First-principles data

Formula & Symmetry & System & Theory & Remark & Defect formation energy at mid-gap [eV] \\
\hline
K3OI & Pm-3m & O vacancy, in the growth that favours it most & r2SCAN+rVV10 with HSE06 band edges & further charges may be stable & 0.37 \\
ZrCu$_2$Te$_3$ & C2/m & point defect F$_\text{Te}$, most favourable growth environment for this defect, position 4i, (x, y, z) = (0.42, 0, 0.64) & r2SCAN+rVV10 with HSE06 band edges & - & 1.95 \\